| crystal | space group | system | theory | remark | calculated energy gap between occupied and unoccupied states [eV] |
|---|---|---|---|---|---|
| Ga$_3$Al$_3$PSb$_5$ | P3m1 | neutral antimony vacancy ($\mathrm{V_{Sb}}$) (site 1 of 5), cell size N$_{atoms}$ = 36 | PBEsol | - | 0.000 |
| RuSbAs | Pmn2$_1$ | lead substituting for arsenic ($\mathrm{Pb_{As}}$), (010) biaxial strain ε$_∥$ = -1% (ordered-cell indexing), 1 of 8 sublattice sites | PBE | - | 0.000 |
| trigonal Te | P3$_2$21 | bismuth on a lattice site ($\mathrm{Bi_{Te}}$), biaxial ε$_∥$ = +1.6% on (0001), 3.7% Bi | rVV10 | - | 0.000 |
| Cu2CdO4 | I41/amd | neutral Cd vacancy, 28-atom cell | LDA | doubtful | 0.000 |